| formula | space group | case | theory | remark | result |
|---|---|---|---|---|---|
| orthorhombic NbPF | Cmmm | uniaxial strain ∥ [010]: -1.2% | vdW-DF | - | density of states within about 0.2 eV of the Fermi energy 0.449 states/eV per atom |
| cubic SnAuCdLi | F4̄3m | keeping the LiInAuSn lattice | r2SCAN | - | density of states within about 0.2 eV of the Fermi energy 0.257 states/eV per atom |
| EuO | Fm-3m | -1% uniaxial strain along [111] | PBE | doubtful | density of states within about 0.2 eV of the Fermi energy 0.723 states/eV per atom; spin polarization ratio near the Fermi energy 83.53 % |
| rhombohedral CoRuSi₄ | R3̄m | 5 GPa | r2SCAN | doubtful: the average over energy may be far from the value at the Fermi level itself, and can even change the other way | density of states within about 0.2 eV of the Fermi energy 0.278 states/eV per atom |
| tetragonal Ni₃Ir₃FeMn | P4̄m2 | - | TPSS | - | density of states within about 0.2 eV of the Fermi energy 1.008 states/eV per atom; spin polarization ratio near the Fermi energy 12.90 %; maximum local spin moment 2.806 μ_B |
| Sb2RuFeO6 | C2/m | at 5 GPa | PBE | - | density of states within about 0.2 eV of the Fermi energy 0.618 states/eV per atom; spin polarization ratio near the Fermi energy -40.30 % |
| Ni6GeSi | P4/mmm | +1% uniaxial strain along [001] | r2SCAN | doubtful | density of states within about 0.2 eV of the Fermi energy 0.497 states/eV per atom |
| monoclinic Ni₃PtGeSi₃ | Pm | +0.5% biaxial strain parallel to (001) | PBEsol | - | density of states within about 0.2 eV of the Fermi energy 0.281 states/eV per atom; strain-induced change in total energy 0.575 meV atom⁻¹; average in-plane stress (tensile positive) 1.331 GPa |
| TaSSe | - | ultrathin sheet, both in-plane lattice constants changed by +2% | r2SCAN | - | density of states within about 0.2 eV of the Fermi energy 0.814 states/eV per atom; strain-induced change in total energy 12.53 meV atom⁻¹; avg. in-plane σ2D (tension > 0) 2.867 N/m |
| tetragonal Al₅RuW₂ | P4/mmm | - | r2SCAN | - | density of states within about 0.2 eV of the Fermi energy 0.527 states/eV per atom |
| AgAuSn6Bi2 | C2 | - | AM05 | - | density of states within about 0.2 eV of the Fermi energy 0.468 states/eV per atom |
| hexagonal GaNi₄La | P6̄m2 | - | PBE | - | density of states within about 0.2 eV of the Fermi energy 0.656 states/eV per atom |
| orthorhombic ordered Ta₀.₅Nb₀.₅N | Imm2 | -2% biaxial strain parallel to (100) | PW91 | - | density of states within about 0.2 eV of the Fermi energy 0.072 states/eV per atom; strain-induced change in total energy 20.86 meV atom⁻¹; average in-plane stress (tensile positive) -15.48 GPa |
| VOBr | - | sheet, +1% uniaxial strain along a shortest lattice vector | PBE | - | density of states within about 0.2 eV of the Fermi energy 0.784 states/eV per atom; spin polarization ratio near the Fermi energy 100 %; maximum local spin moment 1.892 μ_B; strain-induced change in total energy 0.475 meV atom⁻¹; uniaxial stress as force per unit width (positive for tension) 0.940 N/m |
| hexagonal AlCd₃ | P6̄m2 | keeping the In₃Al lattice | LDA (VWN) | doubtful | density of states within about 0.2 eV of the Fermi energy 0.376 states/eV per atom; avg. Fermi velocity vF 11.19 10⁵ m/s |
| rhombohedral NbCrCN | R3m | - | r2SCAN | doubtful | density of states within about 0.2 eV of the Fermi energy 0.177 states/eV per atom; spin polarization ratio near the Fermi energy -96.08 % |